{"formula": "wurtzite CdS", "sg": "P63mc", "case": "Sr dopant on a Cd site, in the growth that favours it most, with chemical potentials relative to the elements of -4.94 eV for Sr and -1.57 eV for Cd", "xc": "r2SCAN+rVV10 with HSE06 band edges", "remark": "not checked against measurements", "ΔEf(q = 0) with the Fermi energy at the VBM [eV]": 1.01}